Within ωB97X-D3(BJ), the insertion SnCl2(g) + GeH2(g) → Sn(GeH2Cl)Cl(g) (remark: the bond is only partly broken in the product) is found to have a Sn-Cl distance (broken bond, in the product) of 2.73 Å, a Sn-Cl Mayer bond order (broken bond, in the product) of 0.41, a Sn-Ge distance (new bond in the product) of 2.63 Å, a Sn-Ge Mayer bond order (new bond in the product) of 0.81, a Ge-Cl distance (new bond in the product) of 2.29 Å and a Ge-Cl Mayer bond order (new bond in the product) of 0.72.